Calculated properties

Task: estimate the GGA-PBEsol result for a neutral Nb vacancy in HfNbMn2 [Fm-3m] (32-atom cell).
Answer: density of states within about 0.4 eV of the Fermi level 1.016 states/eV per atom, spin polarisation near the Fermi level -39.90 %, net spin moment of the cell 9.312 μB and largest spin moment on one atom 0.787 μB

Q: What does r2SCAN+D3(BJ)-ATM+SOC give for a neutral vacancy on the palladium sublattice (10-fold site) in Pd6Sn2P [P31m] (27-atom supercell)?
A: The density of states within about 0.4 eV of the Fermi level is 0.281 states/eV per atom.

Q: What does rMS-RPBEl give for antimony replacing molybdenum in TaMoS3Te [P2/m] (sublattice concentration 1/4)?
A: The density of states within about 0.4 eV of the Fermi level is 0.448 states/eV per atom.

Task: estimate the MS-B86bl result for CeY2In3 [P4/mmm].
Answer: density of states within about 0.4 eV of the Fermi level 1.184 states/eV per atom, spin polarisation near the Fermi level 39.59 % and largest spin moment on one atom 1.022 μB

Task: estimate the HISS result for magnesium replacing zinc (site 3 of 3) in SrCa2Zn9 [C2/m] (sublattice concentration 1/27).
Answer: density of states within about 0.4 eV of the Fermi level 0.339 states/eV per atom

Task: estimate the GGA-PBEsol result for CaCu3Se3 [R-3].
Answer: density of states within about 0.4 eV of the Fermi level 0.598 states/eV per atom

Q: What does SG4 give for hafnium replacing tantalum (15-fold site) in Ta3AlC [Cmcm] (5.56% Hf doping)?
A: The density of states within about 0.4 eV of the Fermi level is 0.396 states/eV per atom.

Task: estimate the MVS result for Nb6WPt [I4/mmm].
Answer: density of states within about 0.4 eV of the Fermi level 0.739 states/eV per atom

Q: What does r²SCAN give for LaPdAs [P63/mmc] (remark: doubtful: the average over energy may be far from the value at the Fermi level itself, and can even change the other way)?
A: The density of states within about 0.4 eV of the Fermi level is 0.378 states/eV per atom.

Q: What does HSE give for mercury replacing indium in Ni2AuIn2 [P4/mbm] (sublattice concentration 1/12)?
A: The density of states within about 0.4 eV of the Fermi level is 0.358 states/eV per atom.

Q: What does SOGGA give for a neutral Ba vacancy in Ba2As [Fm-3m] (24-atom cell)?
A: The density of states within about 0.4 eV of the Fermi level is 0.682 states/eV per atom.

Task: estimate the LDA result for a substitutional calcium atom in palladium (Pd) (sublattice concentration 1/27).
Answer: density of states within about 0.4 eV of the Fermi level 1.615 states/eV per atom

Task: estimate the GGA-PBEsol result for La6NiSn2 [P31m].
Answer: density of states within about 0.4 eV of the Fermi level 1.183 states/eV per atom

Q: What does AM05 give for ordered MgMo0.5W0.5Se4 [P2]?
A: The density of states within about 0.4 eV of the Fermi level is 0.389 states/eV per atom and the energy of mixing from MgMoSe4 and MgWSe4 in the P2/c structure is -0.164 meV/atom.

Q: What does SOGGA11 give for selenium replacing nitrogen (site 1 of 4) in Hf6TiN7 [R-3m] (14.3% Se doping)?
A: The density of states within about 0.4 eV of the Fermi level is 0.389 states/eV per atom.

Task: estimate the optPBE-vdW result for Li substituting for Mg in MgLaNi2P2 [P-3m1] (1 in 4).
Answer: density of states within about 0.4 eV of the Fermi level 0.492 states/eV per atom

Q: What does GGA-PBEsol give for V6GaN [R-3]?
A: The density of states within about 0.4 eV of the Fermi level is 0.978 states/eV per atom.

Q: What does r²SCAN give for antimony replacing germanium (3-fold site) in Ca3Ag2Ge4 [C2/m] (sublattice concentration 1/12)?
A: The density of states within about 0.4 eV of the Fermi level is 0.330 states/eV per atom.

Q: What does optB88-vdW give for V3Ag2SbS6 [P-62m]?
A: The density of states within about 0.4 eV of the Fermi level is 0.569 states/eV per atom.

Task: estimate the r²SCAN result for a 2D sheet of HfZrNbS6.
Answer: density of states within about 0.4 eV of the Fermi level 0.474 states/eV per atom

Task: estimate the GGA-PBEsol result for Cd2ZnNAs [P21/m].
Answer: density of states within about 0.4 eV of the Fermi level 0.191 states/eV per atom

Task: estimate the r2SCAN+D3(BJ)-ATM result for a neutral Ti vacancy (14-fold site) in Ti5Ge3 [Fmmm] (32-atom cell).
Answer: density of states within about 0.4 eV of the Fermi level 0.935 states/eV per atom

Q: What does HSE12 give for a neutral vacancy on the magnesium sublattice in MgZrPdAg [F-43m] (32-atom supercell)?
A: The density of states within about 0.4 eV of the Fermi level is 0.559 states/eV per atom.

Q: What does HSE give for B substituting for C (4-fold site) in Zr2Al2Si2C5 [R-3m] (1 in 15)?
A: The density of states within about 0.4 eV of the Fermi level is 0.087 states/eV per atom.

Task: estimate the HSE result for VRh7 [Fm-3m].
Answer: density of states within about 0.4 eV of the Fermi level 0.764 states/eV per atom

Task: estimate the r²SCAN result for In substituting for Al in Nb2WAlC2 [P63mc] (1 in 8).
Answer: density of states within about 0.4 eV of the Fermi level 0.381 states/eV per atom

Task: estimate the HSEsol result for a neutral zinc antisite on the tin site in ordered Ba0.5Sr0.5ZnSi0.5Sn0.5 [P3m1] (24-atom supercell).
Answer: density of states within about 0.4 eV of the Fermi level 0.281 states/eV per atom

Q: What does MS0 give for Ti4NbAl11 [P4mm]?
A: The density of states within about 0.4 eV of the Fermi level is 0.394 states/eV per atom.

Task: estimate the optB88-vdW result for TiNb2WCo2 [I4mm].
Answer: density of states within about 0.4 eV of the Fermi level 1.125 states/eV per atom

Task: estimate the BEEF-vdW result for tin replacing aluminum in ZnGa8Al2 [Cmmm] (sublattice concentration 1/6).
Answer: density of states within about 0.4 eV of the Fermi level 0.378 states/eV per atom

Task: estimate the AM05 result for P substituting for C (site 1 of 7) in Nb2W2Mo3C7 [P3m1] (14.3% P).
Answer: density of states within about 0.4 eV of the Fermi level 0.347 states/eV per atom

Task: estimate the GGA-PBEsol result for Cl substituting for C in Mn3SnC [Pm-3m] (1 in 7).
Answer: density of states within about 0.4 eV of the Fermi level 0.835 states/eV per atom, spin polarisation near the Fermi level -22.60 %, net spin moment of the cell 19.31 μB and largest spin moment on one atom 1.003 μB